Formula; Space group; Case; lab value; Functional; Remark; Result
tetragonal ScYSi; I4/mmm; (100) facet, 6.3 Å film; -; r²SCAN+D3(BJ); -; surface energy per unit area 1.63 J/m²
rhombohedral AuRbCsCl; R3m; (11-20) facet, 9.6 Å film; -; HSE06 hybrid DFT; -; surface energy per unit area 0.17 J/m²
monoclinic Al3Cu4Ir3; P2/m; (100) facet, 22.5 Å film; -; SOGGA; doubtful: the cells may differ in a second way, such as a distortion that only some of them made, so their differences needn't come from the stated change; workfunction 4.59 eV
LaZn2In; -; (001) film, about 8 Å thick (on the ordered crystal's own axes), with Sn for the outermost In; -; DFT-LDA; -; workfunction 3.49 eV
tetragonal Cu2NiTi; P4/nmm; -; -; TM; -; computed band-gap energy 0.00 eV
Ba2SrSb2; P-3m1; -; -; HSE06 hybrid DFT; doubtful: it includes the strain energy of another functional's geometry; heat of formation -1.17 eV atom⁻¹
L10 FeNi; -; W substituting for Fe (W_Fe), 1 in 16; -; SevenNet-l3i5 (machine-learned potential); -; energy of substitution -0.35 eV
Ga2TeSe; C2/m; sheet, 1 layer; -; MS0; -; IP 5.70 eV
MgIrCoAl; F-43m; -; -; DFT (PBEsol); -; near-Fermi-level density of states (DOS, window half-width ≈ 0.4 eV) 0.796 states/eV per atom
Fe5Ga; C2/m; (100) surface, 3.4 Å film; -; r²SCAN+SOC; -; magnetization M 2.44 μB per atom
tetragonal Ni2NpSi2; I4/mmm; neutral vacant Ni site (Va_Ni), 40-atom cell, from the pure elements; -; DFT-LDA; doubtful: it includes the strain energy of another functional's geometry; E_form 1.75 eV
orthorhombic CoHfSi; Pnma; -; -; r2SCAN meta-GGA; -; "a-axis length 6.365 Å; cell parameter along the b axis 3.811 Å; lattice parameter c 7.032 Å"
tetragonal Cu2Pt9Ta; P4/mmm; -; -; HSE06 hybrid DFT; -; near-Fermi-level density of states (DOS, window half-width ≈ 0.4 eV) 0.657 states/eV per atom
cubic Ca2Sn; Fm-3m; P substituting for Sn, 1 in 8; -; r2SCAN meta-GGA; -; "a-axis length 7.458 Å; ⟨d_NN⟩ (dopant site, 8-fold coordination) 3.180 Å; relative change in mean atomic volume -3.384 %"
MoO2Cl2; -; sheet; -; DFT-LDA; -; IP 8.23 eV
Ga2ZnY3; -; (110)-oriented film, about 10 Å thick, with Sn for the outermost Ga; -; DFT (PBEsol); -; "average nearest-neighbor distance 2.999 Å; thickness excluding van der Waals radii 8.221 Å; substituent–host NN distance in the slab 3.023 Å"
YGaO3; C2/c; S substituting for O (site 1 of 3), 1 in 24; -; DSH; -; "computed largest gap near E_F 5.789 eV; computed energy of the lowest unoccupied state relative to the highest occupied state 5.789 eV"
rhombohedral Al2CuNi; R3m; -; -; SOGGA; doubtful: it includes the strain energy of another functional's geometry; heat of formation -0.10 eV atom⁻¹
Sr2AgAl; P21/m; (100) surface, 11.9 Å film; -; r2SCAN meta-GGA; -; workfunction 2.83 eV
orthorhombic PtPd7W; Imm2; -; -; mBEEF; doubtful: it includes the strain energy of another functional's geometry; energy of mixing ΔE_mix (reference states: WPt8 and WPd8, both in space group I4/mmm) -6.864 meV/atom
L12 GaFe3; Pm-3m; -; GaFe3 (Fm-3m): ordered moment 2.18 μB (for Fe, 298 K, site D); mBEEF; -; "near-Fermi-level density of states (DOS, window half-width ≈ 0.4 eV) 0.439 states/eV per atom; spin polarisation near the Fermi level -47.98 %; maximum local spin moment 2.476 μ_B"
monoclinic Mo2WTa2Si3; C2/c; Ti substituting for Ta (Ti_Ta), 1 in 8; -; r2SCAN meta-GGA; -; "a-axis length 10.98 Å; cell parameter along the b axis 9.674 Å; lattice parameter c 5.021 Å; ⟨d_NN⟩ (dopant site, 15-fold coordination) 2.908 Å; relative change in mean atomic volume -0.268 %"
hexagonal BiAgBa; P-6m2; As substituting for Bi (As_Bi), 25% As; -; DFT (PBEsol); -; near-Fermi-level density of states (DOS, window half-width ≈ 0.4 eV) 0.229 states/eV per atom
AlGaN2; -; (010)-oriented film, about 8 Å thick; -; r2SCAN meta-GGA; -; computed E_g^dir 2.366 eV
orthorhombic PdHf2Si2; Immm; Al substituting for Si (Al_Si), 1 in 16; -; r²SCAN+SOC; -; near-Fermi-level density of states (DOS, window half-width ≈ 0.4 eV) 0.508 states/eV per atom
La5GaSe4; I4/m; (100) surface, 14.4 Å film; -; r²SCAN+D4; -; workfunction 2.43 eV
Co5Pt4; I4/mmm; (100) surface, 7.8 Å film; -; HSE06 hybrid DFT; -; workfunction 4.48 eV
orthorhombic Ru6NbHf5; Immm; neutral vacant Ru site (Va_Ru) (next to 6 Hf and 2 Nb), 24-atom cell; -; r2SCAN meta-GGA; -; "mean outward relaxation of the nearest neighbours around the defect -0.051 Å; max. displacement of host atoms 0.076 Å"
triclinic Al2Ag5; P-1; In substituting for Al (In_Al), 1 in 8; -; SevenNet-l3i5 (machine-learned potential); -; energy of substitution 0.20 eV
orthorhombic AgPd4; Immm; (001) facet, 20.8 Å film; -; N12; doubtful: it includes the strain energy of another functional's geometry; surface energy per unit area 1.76 J/m²
orthorhombic PtLaSi2; Cmcm; -; -; HSE06 hybrid DFT; -; "near-Fermi-level density of states (DOS, window half-width ≈ 0.4 eV) 0.300 states/eV per atom; polycrystalline shear modulus in the Voigt-Reuss-Hill approximation 69.42 GPa; Hill Young's modulus E_H 176.4 GPa; VRH Poisson's ratio 0.271; longitudinal sound velocity v_l (polycrystalline) 5.149 km s⁻¹; v_t (polycrystal) 2.888 km s⁻¹"
orthorhombic NiPuC2; Amm2; (010) facet, 9.0 Å film; -; HSE06 hybrid DFT; -; workfunction 3.77 eV